{"formula": "Cd3Mg3Se8Zn2", "sg": "Pm", "xc": "r2SCAN", "hole effective mass (harmonic mean over directions) [m0]": 0.419}
{"formula": "Al8Te4Se3S", "sg": "P3m1", "case": "-1.2% biaxial strain in the (0001) plane", "xc": "PBE+D3(BJ)", "hole effective mass (harmonic mean over directions) [m0]": 0.333, "strain energy Es [meV per atom]": 2.648, "average of the two in-plane principal stresses (tension taken as positive) [GPa]": -1.237}
{"formula": "LiBS2", "sg": "P3m1", "xc": "LDA", "hole effective mass (harmonic mean over directions) [m0]": 0.874, "GH [GPa]": 22.24, "Young's modulus (Voigt–Reuss–Hill average) [GPa]": 60.19, "elastic modulus C11 [GPa]": 122.7, "elastic modulus C12 [GPa]": 70.05}
{"formula": "AlBiO6Sc2", "sg": "R3", "xc": "r2SCAN", "hole effective mass (harmonic mean over directions) [m0]": 4.724}
{"formula": "Mg2Hg3S4Se", "sg": "R3m", "xc": "optB86b-vdW", "hole effective mass (harmonic mean over directions) [m0]": 0.165}
{"formula": "Mg2HfSiO6", "sg": "Cc", "xc": "WC", "remark": "doubtful", "hole effective mass (harmonic mean over directions) [m0]": 2.859}
{"formula": "sodium lanthanum titanate", "sg": "Amm2", "xc": "rSCAN", "remark": "doubtful", "hole effective mass (harmonic mean over directions) [m0]": 1.240}
{"formula": "Sc2InAlO6", "sg": "R3", "case": "+2% biaxial strain in the (0001) plane", "xc": "LDA", "hole effective mass (harmonic mean over directions) [m0]": 1.166}
{"formula": "aluminum tantalate", "sg": "Cmmm", "xc": "WC", "hole effective mass (harmonic mean over directions) [m0]": 1.657}
{"formula": "CaO6SrTi2", "sg": "I-42m", "case": "biaxial ε∥ = +1.6%, (001) plane", "xc": "WC", "remark": "doubtful", "hole effective mass (harmonic mean over directions) [m0]": 1.822}
{"formula": "InO3Sc", "sg": "C2/m", "xc": "PBE", "hole effective mass (harmonic mean over directions) [m0]": 2.801}
{"formula": "P2PbSn", "sg": "P3m1", "xc": "LDA", "remark": "doubtful: the gap is so narrow that the bands may be inverted", "hole effective mass (harmonic mean over directions) [m0]": 0.359}